Formula & Symmetry & System & Method & Result \\
\hline
monoclinic ScGa$_{3}$Al$_{2}$N$_{6}$ & Cm & neutral missing gallium atom (site 3 of 3), 36-atom cell, μ$_{i}$ = μ$_{i}$(pure element) & SevenNet-0 (machine-learned potential) & defect formation enthalpy ΔH$_{f}$ 7.2 eV \\
trigonal Cu$_{2}$Al$_{3}$(10-10) surface & P-3m1 & film thickness 14.4 Å & MACE-MPA-0 (machine-learned potential) & E$_{surf}$ 1.3 J/m2 \\
antifluorite potassium sulfide(111) surface & - & film thickness 17.0 Å & DFT (PBEsol) & calculated smallest direct gap 2.286 eV \\
hcp iridium(0001) surface & - & film thickness 6.7 Å & CHGNet 0.3.0 (machine-learned potential) & E$_{surf}$ 1.7 J/m2 \\